First-principles data

r2SCAN+U gives Ba2VO4 [#14] a density of 5.33 g cm⁻³ and an E_compound − E_competing phases of -8 meV atom⁻¹. DFT-r2SCAN predicts that DyAuIn2 [#63] has a G-modulus of 33 GPa and a Young's modulus of 88 GPa. DFT-r2SCAN gives Sc3As2Te [#139] a G-modulus of 55 GPa and a Young's modulus of 135 GPa. DFT-r2SCAN gives Ca5ZnO6 [#12] a ΔH_f of -2.90 eV per atom. DFT-HSE06 gives K2Pb2O3 [#199] a theoretical bandgap of 2.34 eV. HSE06+D3 gives Sc3Al5O12 [#230] (remark: without LO-TO splitting) an ω_max(Γ) of 951 cm^-1. G0W0 from PBEsol gives Ni5B3 [#140] (start: PBEsol) an electron lifetime at 2 eV (G0W0 on PBEsol) of 5.7 fs, an electron inelastic mean free path at 2 eV (G0W0 on top of PBEsol) of 2.1 nm, a hole lifetime at 2 eV (G0W0 on PBEsol) of 3.0 fs, a hole inelastic mean free path at 2 eV (G0W0 on top of PBEsol) of 0.4 nm and an electron inelastic mean free path at 5 eV (G0W0 on top of PBEsol) of 0.7 nm. phonons alone in PBEsol, with the spins held in order, at 300 K gives Fe8Al3 [#166] an electron MFP for e-ph scattering ℓ_e-ph(300 K) of 9.6 nm and a phonon contribution to the electrical resistivity at 300 K of 19.23 μΩ cm. r2SCAN+U predicts that AgMn(PO4)2 [#14] has a Debye-averaged speed of sound of 3.58 km/s, a highest acoustic velocity v_max over all propagation directions of 7.63 km/s, a minimum acoustic velocity v_min over all propagation directions of 2.34 km/s, a polycrystalline acoustic impedance of 24.8 MRayl and a Cahill's glass limit of the phonon thermal conductivity at 300 K of 1.16 W/mK. DFT-HSE06 predicts that Tb2TeS2 [#62] has a ΔH_f of -2.05 eV per atom. DFT-HSE06 gives Ba3Sc4O9 [#148] a theoretical bandgap of 5.09 eV. DFT-r2SCAN predicts that the Gd3YO6(111) surface [#206] has an E_surf of 1.00 J/m².